Computed values

We ran r2SCAN+rVV10 with HSE06 band edges on the Nb(100)/ferroelectric orthorhombic HfO2(100) contact (remark: this method failed a lab check: a barrier's change between two metals on one substrate) and found that its electron barrier is 1.46 eV and its hole barrier is 4.58 eV. When Zn_Ga at the Au(001)/GaAs(001) interface (sheet concentration of 1.56×10¹⁴ atoms/cm²) is calculated with r²SCAN (remark: an idealized interface; this method failed its lab check on Si and Ge), the electron barrier is 0.65 eV and the hole barrier is 0.31 eV. We ran r2SCAN with HSE06 band edges on an YAu/GaAs(001) Schottky contact (remark: this method failed its lab check) and found that its electron barrier is 0.13 eV and its hole barrier is 1.09 eV. When the Ta(110)/As2Te3(201) contact is calculated with r2SCAN+rVV10 with HSE06 band edges (remark: this method failed a lab check: a barrier's change between two metals on one substrate), the electron barrier is 0.24 eV and the hole barrier is 0.42 eV.